Computed values

Task: estimate the r2SCAN+rVV10 result for orthorhombic Ba2 S1 Te1 in Pmmn, #59.
Answer: K_0 38 GPa

Q: What does r²SCAN give for La2NiPtSi4 in Amm2?
A: The K_0 is 113 GPa.

Task: estimate the r²SCAN result for Heusler Ni₂NbSn.
Answer: K_0 189 GPa

Q: What does r²SCAN give for Y6MgS8 in Fm-3m?
A: The K_0 is 87 GPa.